First-principles data

When the fluorine–carbon complex (F_i–C_O) in monoclinic ZrO2 in P21/c is calculated with HSE06 (remark: C_O–F_i(+3) can rearrange into a lower defect; C_O–F_i can rearrange into a lower defect; the host may rearrange around C_O(+4); F_i can rearrange into a lower defect), the pair binding energy (positive = bound) for (C_O–F_i)••• from C_O•••• + F_i′ is 2.42 eV.
When In on Si's site next to S on Si's site in diamond cubic Si in Fd-3m is calculated with HSE06, the pair binding energy (positive = bound) for (In_Si–S_Si)• from In_Si′ + S_Si•• is 1.76 eV and the pair binding energy (positive = bound) for (In_Si–S_Si)× from In_Si′ + S_Si• is 1.35 eV.
When the zinc–lithium complex (Zn_Ga–Li_Ga) in hexagonal GaN is calculated with r²SCAN (remark: the host may rearrange around Li_Ga–Zn_Ga(0)), the pair binding energy (positive = bound) for (Li_Ga–Zn_Ga)× from Li_Ga× + Zn_Ga× is 0.19 eV.
We ran HSE06 on Ga on Si's site next to a vacancy of C in 4H-SiC in P63mc and found that its pair binding energy (positive = bound) for p-type limit, E_F = E_v is 1.69 eV, its pair binding energy (positive = bound) for E_F = E_v + E_g/2 is 1.91 eV, its pair binding energy (positive = bound) for n-type limit, E_F = E_c is -0.04 eV and its pair binding energy (positive = bound) for neutral pair from neutral constituents is 3.02 eV.
When the vacancy–sulfur complex (V_O–S_O) in m-HfO2 is calculated with HSE06 (remark: a level of S_O–v_O may be missing), the pair binding energy (positive = bound) for E_F = E_v + E_g/2 is 1.40 eV, the pair binding energy (positive = bound) for n-type limit, E_F = E_c is 0.47 eV and the pair binding energy (positive = bound) for neutral pair from neutral constituents is 0.34 eV.
We ran r²SCAN on the sodium–sodium complex (Na_Mg–Na_Mg) in rock-salt MgO and found that its pair binding energy (positive = bound) for (Na_Mg–Na_Mg)′′ from Na_Mg′ + Na_Mg′ is -0.42 eV.
We ran r²SCAN on the tin–hafnium complex (Sn_Si–Hf_Si) in α-quartz SiO2 in P3221 and found that its pair binding energy (positive = bound) for (Hf_Si–Sn_Si)× from Hf_Si× + Sn_Si× is -0.22 eV.
When the vacancy–selenium complex (V_As–Se_As) in zinc-blende GaAs is calculated with HSE06 (remark: Se_As–v_As(-2) can rearrange into a lower defect; Se_As–v_As can rearrange into a lower defect; v_As can rearrange into a lower defect), the pair binding energy (positive = bound) for n-type limit, E_F = E_c is 0.73 eV.